First-principles data

Within transition-state theory on rev-vdW-DF2//r2SCAN+rVV10, the reaction C8H20NSi* + H2 → SiMe2(nBu)(NMe2) + H* at a full inhibitor layer of butyl(dimethylamino)dimethylsilane (bound by SiMe2(nBu)(NMe2) → SiC8H20N* + ½ H2; 2.0 per nm²) on clean Mo(110) (1.54 nm² surface unit cell, gas-phase pressure of 10 Pa) (remark: r2SCAN+rVV10 missed its lab check on layers' densities and losses; a barrierless path may exist; a higher saddle may lie on the way; the loss may only thin the layer) is found to have a log10 of the net rate per site in s⁻¹ at 150 °C, for this reaction in the absence of competing ones of -2.9, a log10 of the net rate per site in s⁻¹ at 250 °C, for this reaction in the absence of competing ones of 0.3, a log10 of the net rate per site in s⁻¹ at 350 °C, for this reaction in the absence of competing ones of 2.2 and a log10 of the net rate per site in s⁻¹ at 450 °C, for this reaction in the absence of competing ones of 2.6. Within transition-state theory on r2SCAN+rVV10, the reaction C2H5S* + H2O → C2H6S + OH* at a full inhibitor layer of diethyl sulfide (bound by Et2S → C2H5S* + C2H5*; 2.7 per nm²) on clean W(110) (1.48 nm² surface unit cell, gas-phase pressure of 10 Pa) (remark: this method missed its lab check on layers' densities and losses; the loss may only thin the layer; the reference surface relaxed to a lower form) is found to have a log10 of the net rate per site in s⁻¹ at 150 °C, for this reaction in the absence of competing ones of -14.5, a log10 of the net rate per site in s⁻¹ at 250 °C, for this reaction in the absence of competing ones of -10.7, a log10 of the net rate per site in s⁻¹ at 350 °C, for this reaction in the absence of competing ones of -8.2 and a log10 of the net rate per site in s⁻¹ at 450 °C, for this reaction in the absence of competing ones of -6.3.